formula	space group	method	remark	ΔE_mix vs. P-1 CsSnS3 and P-1 CsSnTe3 [meV atom⁻¹]
CsSnTe2S	P1, no. 1	r2SCAN meta-GGA	doubtful: the cell and its end members may not have kept one structure	13.43